* orthorhombic Sr₂La₂O₅ [Cmce]: DFT (r2SCAN) elongation of the equilibrium morphology 1.019, flatness of the crystal's equilibrium form 1.05, surface area fraction of the dominant form on the equilibrium crystal shape 26 %, surface energy weighted by Wulff facet area fractions 0.99 J/m2, formation energy of a 5 nm nanoparticle -3.184 eV per atom, Wadell sphericity of the Wulff polyhedron 0.95